{"formula": "cubic boron monoarsenide", "sg": "F-43m", "case": "defect pair of the boron vacancy and a silicon dopant on a boron site, charge -2, atom: As with 3 B at 2.07 Å, 2.0 Å from the defect", "xc": "r2SCAN ΔSCF", "remark": "such values missed their lab check; one k-point can split like atoms by about 0.3 eV", "ΔBE(As 3d) vs. defect-free bulk [eV]": -2.16, "initial-state contribution to the As 3d core-level shift relative to the perfect crystal [eV]": -2.13, "screening contribution to the As 3d binding-energy shift with respect to the pristine crystal [eV]": -0.03}
{"formula": "CCHCHCHCO* → CHCHCHC* + CO* on Ir(100)", "xc": "harmonic transition-state theory on rev-vdW-DF2", "remark": "this method missed its lab check on barriers", "log10 of the forward rate constant in s⁻¹ at 200 °C": 10.4, "log10 of the forward rate constant in s⁻¹ at 300 °C": 10.9, "log10 of the forward rate constant in s⁻¹ at 400 °C": 11.2, "lg(k_rev/s⁻¹) at 300 °C, site-normalised, unit coverages": 1.1}